(11-20) LaRhCuZn surface (space group R3m, No. 160), 8.5 Å film / HSE06 / calculated band gap 0.00 eV